Calculated properties

With PBEsol ΔSCF on r2SCAN+rVV10 geometries, we obtain for a C atom (in CO; bonded to O, and to Al of the surface) of the adsorbed product of the step Co(C5H5)(CO)* → Co(C5H5)* + CO* (earlier: CoCp(CO)2 dissociates at its bond to CO) on Al(111) (clean surface) (coverage 0.91 × 10¹⁴ cm⁻²) (remark: its lab check passed, but had no case like this; the product may have lower forms) a C 1s binding energy (referenced to the Fermi level, calibrated to one measured line) of 285.77 eV. Calculations on a C vacancy near the interface of SiO₂ on the (112̄0) face of 4H-SiC (in 4H-SiC, 0.7 Å from interface 1, site coordinated by 4 Si) with HSE06 (remark: one site in one model; the defect moves or rebonds away from this site; includes a wider rearrangement of the stack; this method missed its lab check; includes rebonding) yield a Franck–Condon level for +1 → 0 above the valence band top of 4H-SiC of 3.33 eV, an E_rel (q: +1 → 0, after the vertical transition) of 1.94 eV and an offset ΔQ of the potential energy minima in the configuration coordinate diagram, +1/0 of 21.7 amu^½ Å. With HSE06 on r2SCAN geometries, we obtain for a Zn atom (bonded to 4 O; 3.67 Å from the defect) at an O vacancy (charge +2; the missing O was bonded to 4 Zn; nearest metals Zn at 2.0 Å, Zn at 2.4 Å, Zn at 2.8 Å, Zn at 2.8 Å and Zn at 3.1 Å) in amorphous ternary oxide containing indium and zinc in a mole ratio of 1 to 2 (remark: such values missed their lab check; a learned potential made the glass; includes a lasting rearrangement of the glass) a C_Q (e²qQ/h) of ⁶⁷Zn of 21.5 MHz. With RPBE, we obtain for ScN in Fm3̄m (fully relaxed (110)[11̄0] shear deformation) (remark: the same calculation in r2SCAN missed its lab check; in r2SCAN an instability sets in before the peak) a theoretical strength in shear τ_th (first local maximum of the Cauchy stress) of 18.4 GPa. With ωB97X-D3(BJ), we obtain for the transition state of the gas-phase protolysis Al(CH3CH(CH3)O)(CH3)2 + HI → Al(CH3CH(CH3)O)(CH3)I + CH4 (singlet PES) a d(Al–C) of the breaking bond of 2.03 Å, a bond order (Mayer) of the Al–C bond undergoing cleavage of 0.86, a d(H–I) of the breaking bond of 1.75 Å, a bond order (Mayer) of the H–I bond undergoing cleavage of 0.66, a distance between the Al and I atoms of the bond being made of 2.87 Å and a forming-bond Al-I Mayer BO of 0.39. Calculations on the complex formed by phosphorus at the carbon position and chlorine at the carbon position in 4H-SiC (4H polytype, charge 0, Cs symmetry, local vibrational mode: the highest of 3, mainly a stretch of Si-P, in a phonon gap) with r²SCAN yield a fraction of the mode's kinetic energy localized on the defect's P atom of 0.23, a fraction of the mode's kinetic energy on a nearby C atom (larger contribution of 2 such atoms) of 0.20, a squared amplitude of the normalized mass-weighted eigenvector on a Si atom 2.09 Å from the defect P of 0.18, a normalised kinetic energy distribution (KED) weight of the C atom contributing less to the mode out of 2 nearby of 0.11, a squared amplitude of the normalized mass-weighted eigenvector on a Si atom 2.15 Å from the defect P of 0.02 and a squared amplitude of the normalized mass-weighted eigenvector on a Si atom 2.12 Å from the defect P of 0.02. With LAK on r2SCAN geometries, we obtain for a Zn atom (bonded to 4 O; 3.56 Å from the defect) at an O vacancy holding one H (charge +1; as H on metal; the missing O was bonded to 2 In and 2 Zn; nearest metals Zn at 1.9 Å, Zn at 2.2 Å, In at 2.4 Å, In at 2.4 Å and Zn at 3.1 Å) in amorphous In-Zn oxide (In:Zn = 1:3) (remark: such values missed their lab check; a learned potential made the glass) a C_Q (e²qQ/h) of ⁶⁷Zn of -17.8 MHz. Calculations on the homogeneous gas-phase abstraction Ru(C4H6)(C6H5C2H5) + F → Ru(cyclo[C(CHCH₃)CHCHCHCHCH])(CH₂CHCHCH₂) + HF (PhEt: ethylbenzene) with ωB97M-V//ωB97X-D3(BJ) (remark: this method missed its lab check on activation energies) yield an enthalpic barrier at 298 K from infinitely separated reactants along the doublet reaction path of -179.0 kJ/mol.